Compound  Space group  Theory  Remark  κph,a (300 K, r2SCAN+U BTE) [W m⁻¹ K⁻¹]  Lattice thermal conductivity along the b axis at 300 K (BTE, r2SCAN+U) [W m⁻¹ K⁻¹]  Phonon thermal conductivity in the c direction at 300 K from the BTE with r2SCAN+U force constants [W m⁻¹ K⁻¹]  r2SCAN+U Boltzmann-transport lattice thermal conductivity κl along the highest-κ direction at 300 K [W m⁻¹ K⁻¹]  Orientation-averaged κph at 300 K with all elements monoisotopic (Boltzmann transport, r2SCAN with a Hubbard U correction) [W m⁻¹ K⁻¹]
monoclinic Ca₂V₃O₈  C2/m  r²SCAN+U  without scattering by spins  5.50  5.54  6.24  6.39  5.82
ZnCr2O4  Fd-3m  r²SCAN+U  without scattering by spins  46.45  46.45  46.45  46.45  48.03
tetragonal Cu₅MgO₈  I4̄m2  r²SCAN+U  without scattering by spins  14.44  14.44  12.15  14.44  13.81
cubic ZnMnFe₄O₈  F4̄3m  r²SCAN+U  without scattering by spins  17.92  17.92  17.92  17.92  18.04